Calculations on the (100) surface of UFe2Al10 in Cmcm with r2SCAN yield a surface energy of 1.33 J/m².